Simulation summary

Task: estimate the PBEsol+D3 result for K2CaZnF6 (Fm-3m).
Answer: computed band gap 5.23 eV

Q: What does evGW0@PBEsol give for Na2PbCdCl6 (R3, rhombohedral) (uniaxial strain ε = +1% along [1-100])?
A: The computed smallest direct gap is 5.839 eV.

Task: estimate the DFT (r2SCAN) result for YScAgIn (F-43m, cubic).
Answer: lattice constant a 7.205 Å, density 6.332 g/cm³ and mean distance to the nearest neighbour 3.120 Å

Task: estimate the DFT (r2SCAN) result for Ba2AlNbO6 (Fm-3m, cubic) (uniaxial strain ε = +2% along [111]).
Answer: energy relative to the unstrained cell 4.998 meV/atom and uniaxial stress, positive in tension 6.255 GPa

Task: estimate the DFT (PBEsol) result for Sc2CuSn (F-43m, cubic) (remark: doubtful: the cell is unstable against strain in DFT).
Answer: elastic constant C11 17.52 GPa, elastic constant C12 103.1 GPa and elastic constant C44 -214.5 GPa

Q: What does MS2 give for AlB2-type HfB2 (P6/mmm) (remark: doubtful: it includes the strain energy of another functional's geometry)?
A: The energy of formation is -1.02 eV per atom.
Experiment gives it a formation enthalpy of -328.9 kJ/mol (hexagonal, 298 K).

Task: estimate the hybrid DFT (HSE06) result for PtCu2Al (F-43m).
Answer: bulk modulus 166 GPa

Task: estimate the DFT (PBEsol) result for Ba2IrH5 (I4mm, tetragonal).
Answer: elastic constant C33 73.84 GPa, elastic constant C44 15.24 GPa, Poisson's ratio (Hill average) 0.296, longitudinal speed of sound in a polycrystal 3.189 km/s, transverse speed of sound in a polycrystal 1.717 km/s and elastic Debye temperature 227.8 K